ordered Hf0.5Zr1.5Ag [P4mm]; HSE06; incompressibility 107 GPa
CuHf3N4 [Pm-3m]; HSE06; incompressibility 264 GPa
ordered Ga0.8Al0.2P0.6As0.4 [R3m]; PET-MAD-S 1.6 (machine-learned potential); incompressibility 72 GPa
Sn2Ge4Se2Te3S [Cm]; MACE-MPA-0 (machine-learned potential); incompressibility 31 GPa
ordered CuIn0.5Ga0.5Te2 [I-42m]; N12; incompressibility 49 GPa
ordered In0.4Ga0.4Al0.2P [I-4m2]; PET-OMAD-S (machine-learned potential); incompressibility 73 GPa
KNaSn2Bi2 [P4mm]; HSE06; incompressibility 19 GPa
Al2Co3RhNi2 [Fmmm]; PET-OMat-S (machine-learned potential); incompressibility 164 GPa
Rh2PdAl3 [P4/mmm]; PET-OMAD-S (machine-learned potential); incompressibility 177 GPa
Mg2BiN [R-3m]; PET-OMat-S (machine-learned potential); incompressibility 69 GPa
Ba8Ge2AsP [I4/mmm]; PET-MAD-S 1.6 (machine-learned potential); incompressibility 27 GPa
ordered Cd0.5Hg0.5S0.25Se0.75 [P3m1]; Stillinger-Weber (force field); incompressibility 56 GPa
IrPdIn [C2/m]; PBEsol; incompressibility 199 GPa
ordered In0.75Ga0.25Sb0.5As1.5 [P3m1]; PBEsol; incompressibility 44 GPa
CaCl2 [Fm-3m]; PBEsol; incompressibility 44 GPa
SnPbSi [P3m1]; LDA; incompressibility 51 GPa